formula  system  functional  remark  infrared intensity gained (per cell, as that of one line of the same height) [km/mol]
hydroxylated α-Al2O3(0001), with 15.3 bridging OH per nm²  gain peak (mostly the symmetric C-H stretch of CH3 bonded to C) in the infrared difference spectrum (after less before, reacting groups only, field normal to the surface, 20 cm-1 line width) of the step Ru(dmbd)(CO)3 → Ru(dmbd)(CO)2* + CO (dmbd = 2,3-dimethylbutadiene), 1.4 nm² cell  r²SCAN+rVV10  not checked against measurements; the product may have lower forms  31